DFT results

DSH gives phosphorus-site rhodium (Rh_P) in chalcopyrite-type CuPN2 (dopant: Rh, 6.25%) a theoretical gap between filled and empty levels of 2.291 eV.
MS2 gives Ag substituting for Si (site 1 of 2) in 4H-SiC (P63mc) (6.25% Ag) a theoretical gap between filled and empty levels of 0.000 eV.
HSE06 predicts that a 2D sheet of Ni5GaSe2 (nickel gallium selenide) has a theoretical gap between filled and empty levels of 0.000 eV.
HSE06 gives mercury-site gallium (Ga_Hg) (site 3 of 4) in CdHg2Te3 (cadmium mercury telluride) (P3m1) (on 1 of 12 sublattice sites) a theoretical gap between filled and empty levels of 0.000 eV.
HSE06 gives tellurium-site silicon (Si_Te) (3-fold site) in rhombohedral Sb2Te3 (R-3m) (dopant: Si, 8.33%) a theoretical gap between filled and empty levels of 0.000 eV.
SCAN+rVV10 gives silicon-site ruthenium (Ru_Si) in beta-MoSi2 (on 1 of 18 sublattice sites) a theoretical gap between filled and empty levels of 0.000 eV.
DSH gives Cu substituting for Si (site 2 of 2) in kyanite (Al2SiO5) (P-1) (1 in 8) a theoretical gap between filled and empty levels of 3.435 eV, a net spin moment of the cell of 3 μB and a largest spin moment on one atom of 1.282 μB.
optB88-vdW gives a neutral iridium vacancy defect (Vac_Ir) in IrAsTe (P2_1/c) (24-atom supercell) a theoretical gap between filled and empty levels of 0.000 eV.